First-principles data

Sc₃CoIn₂ (P4/mmm, No. 123), neutral antisite In on the Co sublattice, 24-atom supercell, referenced to the pure elements
functional: DFT (PBEsol)
remark: doubtful
defect formation energy: 0.68 eV

Fr₅PtPoO₂ (P4/mmm, No. 123), neutral Pt vacancy, 36-atom supercell, referenced to the pure elements
functional: DFT (PBEsol)
defect formation energy: 1.27 eV

CrCo₅As (P4/mmm, No. 123), neutral antisite Co on the Cr sublattice, 28-atom supercell, referenced to the pure elements
functional: MS-PBEl
remark: doubtful: it includes the strain energy of another functional's geometry
defect formation energy: 0.13 eV

Sr₂Ir₄ZnSn₃ (P4̄m2, No. 115), neutral antisite Ir on the Sn sublattice (4-fold site), 30-atom supercell, referenced to the pure elements
functional: r²SCAN+D3(BJ)-ATM
defect formation energy: 1.44 eV

VWCr2 (Fm-3m), neutral V vacancy, 32-atom cell, from the pure elements
functional: DFT (r2SCAN)
defect formation energy: 4.79 eV

Al₃BP₂As₂ (R3m, No. 160), neutral antisite As on the P sublattice (site 1 of 2), 32-atom supercell, referenced to the pure elements
functional: DFT (r2SCAN)
defect formation energy: 0.37 eV

Y6C2N (C2/m), neutral C vacancy, 36-atom cell, from the pure elements
functional: DFT (r2SCAN)
defect formation energy: 1.99 eV

Hf4Bi2AsP (P-3m1), neutral P interstitial, 32-atom cell, from the pure elements
functional: LAK
remark: doubtful: it includes the strain energy of another functional's geometry
defect formation energy: 3.35 eV